{"compound": "Sn4PtS8Se2", "space_group": "Cm", "system": "sheet, 2 layers", "method": "HSE06+D3(BJ)", "remark": "doubtful: the reference from which the result counts may be unsound", "VBM depth below vacuum [eV]": 6.72}
{"compound": "Cd4SnS5", "space_group": "I4/mmm", "system": "(100) surface, 7.7 Å film", "method": "r²SCAN", "VBM depth below vacuum [eV]": 5.14}
{"compound": "monoclinic V2CdBr6 (vanadium cadmium bromide)", "space_group": "C2/m", "system": "nanosheet, number of layers: 1", "method": "HSE06+D3", "remark": "not the ground state", "VBM depth below vacuum [eV]": 6.50}
{"compound": "orthorhombic Cs2Cu2SSe", "space_group": "Amm2", "system": "(010) slab, 10.7-Å-thick slab", "method": "vdW-DF3-opt1", "VBM depth below vacuum [eV]": 2.54}